DFT results

At the r2SCAN+rVV10 level, tetragonal CdSnAs2(100)/cubic SrS(100) shows a work of separation of 0.266 J/m², a shortest distance across of 3.18 Å and an interface dipole of 0.236 eV.
At the r2SCAN+rVV10 level, fcc Co(111)/hexagonal Mg(0001) shows a work of separation of 2.71 J/m², a shortest distance across of 2.51 Å and a contact potential of 1.47 eV.
At the r2SCAN+rVV10 level, orthorhombic CsS(010)/tetragonal CuInS2(101) shows a work of separation of 0.549 J/m², a shortest distance across of 2.51 Å and an interface dipole of -2.25 eV.
According to r2SCAN+rVV10, P4/mmm K2PtCl4(100) on F-43m GaAs(111)A, fit 2 has a work of separation of 0.230 J/m², a shortest distance across of 3.16 Å and an interface dipole of -1.37 eV.
According to r2SCAN+rVV10, Fm-3m Au(110) on Fm-3m HfO2(110) has a shortest distance across of 2.31 Å and an interface dipole of 1.06 eV.
According to r2SCAN+rVV10, cubic BaO(100)/tetragonal CuInSe2(110) has a work of separation of 0.680 J/m², a shortest distance across of 2.08 Å and an interface dipole of -2.56 eV.
According to r2SCAN+rVV10 with HSE06 band edges, the tetragonal TlSe(211)/cubic RbAu(110) heterojunction has a valence offset (film less substrate) of -0.0688 eV and a conduction offset (film less substrate) of 0.274 eV.
According to r2SCAN+rVV10, bilayer NbCrSe5 (remark: this method failed a lab check: work of separation) has a work of separation of 0.435 J/m².
At the r2SCAN+rVV10 level, H-phase Ti2AlN(0001)/hexagonal LiO(0001) (remark: this method failed a lab check: work of separation) shows a work of separation of 10.7 J/m².
According to r2SCAN+rVV10, hexagonal C(0001)/emplectite BiCuS2(001) (remark: this method failed a lab check: work of separation) has a work of separation of 0.302 J/m².
According to r2SCAN+rVV10, In(101) on BaO-ended BaZrO3(001) (cubic perovskite structure) (remark: this method failed a lab check: a work of adhesion's change between two substrates) has a work of separation of 0.680 J/m², a work of adhesion (at most twice the metal's surface energy) of 0.677 J/m² and a contact angle of 71.9 degrees.
At the r2SCAN+rVV10 level, tetragonal Sn(110)/cubic LaS(100) shows a work of separation of 1.24 J/m², a shortest distance across of 3.26 Å and a contact potential of 2.53 eV.
According to DFT-r2SCAN, amorphous SiO2/HfO2 with a mixed-oxide dipole layer (75% Be, 25% Ba) (remark: a learned potential made the glass) has a threshold shift of -0.409 V, an added thickness of 1.63 Å and an energy per cation from its crystalline oxide of -0.132 eV.
At the r2SCAN+rVV10 level, 3C-Ag(111)/tetragonal TaO2(100) shows a work of separation of 0.684 J/m², a shortest distance across of 2.48 Å and a contact potential of 0.224 eV.
According to r2SCAN+rVV10 with HSE06 band edges, the rhombohedral ZnSnF6(01-12)/orthorhombic Ge2ON2(110) heterojunction has a valence offset (film less substrate) of -2.37 eV and a conduction offset (film less substrate) of -0.504 eV.
At the r2SCAN+rVV10 level, Fm-3m MgS(100) on Fm-3m MgO(100) shows a work of separation of 0.455 J/m², a shortest distance across of 2.09 Å and an interface dipole of 0.702 eV.
At the r2SCAN+rVV10 level, face-centered cubic Pb(111)/cubic TaN(100), coincidence cell 2 shows a work of separation of 1.11 J/m², a shortest distance across of 3.08 Å and a contact potential of 0.709 eV.
At the r2SCAN+rVV10 with HSE06 band edges level, the cubic PtP2(100)/tetragonal Ba2SnO4(001) heterojunction shows a valence offset (film less substrate) of 3.17 eV and a conduction offset (film less substrate) of 0.504 eV.
At the r2SCAN+rVV10 with HSE06 band edges level, the orthorhombic MoO3(100)/β-Zr2N2S(0001) heterojunction shows a valence offset (film less substrate) of -2.35 eV and a conduction offset (film less substrate) of -0.578 eV.
According to r2SCAN+rVV10, orthorhombic AlGaN2(010) [wurtzite (10-10)]/hexagonal AlN(10-10) has a work of separation of 4.89 J/m², a shortest distance across of 1.88 Å and an interface dipole of 0.321 eV.
According to r2SCAN+rVV10, face-centered cubic Al(100)/cubic Rb2S(111), coincidence cell 2 has a shortest distance across of 3.76 Å and an interface dipole of 1.38 eV.
According to r2SCAN+rVV10, cubic Nb3Ge(110)/fcc Cu(110), coincidence cell 2 has a work of separation of 4.09 J/m², a shortest distance across of 2.58 Å and a contact potential of -0.832 eV.
According to r2SCAN+rVV10, full-Heusler Co2MnAl(100)/tetragonal ZrSiSe(001) has a work of separation of 1.64 J/m², a shortest distance across of 2.28 Å and a contact potential of -0.509 eV.
At the r2SCAN+rVV10 with HSE06 band edges level, R-3 CaSnO3(01-12) on 4H SiC(0001)A shows a valence offset (film less substrate) of -2.58 eV and a conduction offset (film less substrate) of -0.921 eV.
At the r2SCAN+rVV10 level, tetragonal NbPd3(001)/fcc Cu(100), coincidence cell 2 shows a work of separation of 3.52 J/m², a shortest distance across of 2.45 Å and a contact potential of 0.213 eV.
At the r2SCAN+rVV10 level, hexagonal MnAs(10-10)/tetragonal CuInS2(110) shows a shortest distance across of 2.30 Å and an interface dipole of -0.282 eV.
At the r2SCAN+rVV10 level, fcc Cu(110)/hexagonal YCuO2(10-10) (remark: this method failed a lab check: work of separation) shows a work of separation of 1.29 J/m².
According to r2SCAN+rVV10, cubic ZrRu(110)/monoclinic MoTe2(001) has a work of separation of 1.82 J/m², a shortest distance across of 2.55 Å and a contact potential of -0.437 eV.
At the r2SCAN+rVV10 level, tetragonal MoSi2(110)/rhombohedral ZnTiO3(0001) (remark: this method failed a lab check: work of separation) shows a work of separation of 0.932 J/m².
According to r2SCAN+rVV10, monoclinic TaSb2(20-1)/tetragonal Pt2Si(101), coincidence cell 2 has a work of separation of 1.74 J/m², a shortest distance across of 2.57 Å and a contact potential of -0.0986 eV.
At the r2SCAN+rVV10 with HSE06 band edges level, the cubic LaN(100)/tetragonal CuGaS2(101) heterojunction shows a valence offset (film less substrate) of 1.15 eV and a conduction offset (film less substrate) of -0.390 eV.
According to r2SCAN+rVV10, cubic GaAs(110)/cubic La2O3(110) has a work of separation of 1.35 J/m², a shortest distance across of 1.90 Å and an interface dipole of 2.90 eV.